AgY (space group Pm-3m, No. 221)
functional: PET-OMAD-S (machine-learned potential)
Poisson's ratio from the Hill-averaged bulk and shear moduli: 0.320
polycrystalline longitudinal sound velocity: 3.834 km s⁻¹
polycrystalline shear wave velocity: 1.971 km s⁻¹
Debye temperature from elastic constants: 231.2 K